Simulation summary

As substituting for Ge (4-fold site) in SrAu2Ge2 (space group Cmme) (1 in 12) was studied in DFT-r2SCAN, where its lattice constant a equals 6.334 Å, its unit cell dimension b equals 6.387 Å, its lattice parameter c equals 10.67 Å, its mean distance between the dopant and its 4 nearest neighbours equals 2.686 Å and its change in average atomic volume equals 0.289 %. Within BEEF-vdW, PdCuZnAl (space group F-43m, No. 216) (remark: doubtful: it includes the strain energy of another functional's geometry) is found to have a ΔEf of -0.40 eV per atom. Within DFT-HSE06, a neutral Cr interstitial in TlCrOsO6 (space group P312) (27-atom cell) (remark: doubtful: the moment doesn't fit the electron count, so bands are partly filled on this k-mesh) is found to have a theoretical gap between the highest occupied and lowest unoccupied levels of 0.000 eV, a total spin magnetic moment of the cell of 8.75 Bohr magnetons and a highest spin moment of any atom of 2.844 Bohr magnetons. Within DFT-HSE06, Pt6CuAgZn (space group Fmm2, No. 42) is found to have a ΔEf of -0.20 eV per atom. A chlorine-on-selenium substitution (site 2 of 2) in ordered PbS0.375Se0.5Te0.125 (space group P4/mmm, No. 123) (on 1 of 8 sublattice sites) was studied in PBE0 (remark: doubtful), where its total spin magnetic moment of the cell equals 0.000 Bohr magnetons and its highest spin moment of any atom equals 0.000 Bohr magnetons. Within DFT-HSE06, Ca2ScPd3(101) (space group P4/mmm, No. 123) (9.6 Å thick) (remark: doubtful: it includes the strain energy of another functional's geometry) is found to have a surface formation energy of 1.16 J m-2. Nb2Rh(101) (space group I4/mcm, No. 140) (4.0 Å thick) was studied in vdW-DF-C09, where its work function equals 3.93 eV. EuVO4(001) (space group I4_1/a, No. 88) (11.3 Å thick) was studied in DFT-HSE06, where its magnetic moment equals 1.00 μB/atom. Experimentally, undoped GaN (wurtzite, P63mc) has a band gap of 3.39 eV (298 K). A gold-on-gallium substitution in GaN (Au doping level: 12.5%) was studied in DFT-HSE06, where its theoretical largest gap near EF equals 1.231 eV and its theoretical gap between the highest occupied and lowest unoccupied levels equals 0.000 eV. Within DFT-PBEsol, ThFe2Ge2(101) (space group I4/mmm, No. 139) (11.3 Å thick) is found to have a surface formation energy of 1.91 J m-2. Within HSE12s, NbMo2Al8(100) (space group C2/m, No. 12) (13.6 Å thick) is found to have a D(E) averaged from about 0.2 eV below to about 0.2 eV above EF of 0.189 states/eV per atom. Co2PdSi2(100) (space group P4/mbm, No. 127) (6.6 Å thick) was studied in PBEsol+SOC, where its magnetic moment equals 0.18 μB/atom.